DFT results

r2SCAN+rVV10//rev-vdW-DF2 gives adsorbed CH3OH on a ruthenium (10-15) surface already covered with 1.8 ethylbenzene molecules per square nanometer (1.69 nm² cell, PhEt: ethylbenzene) (remark: the same calculation in rev-vdW-DF2 missed its lab check on clean surfaces; the clean surface's cell may differ in width) a ΔΔE_ads vs. clean surface (positive = weaker binding) of 0.41 eV.